- CuAgP (F-43m, cubic): RPA@r2SCAN energy relative to the composition-weighted average of Cu2P and Ag2P in their Fm-3m forms 68.49 meV atom⁻¹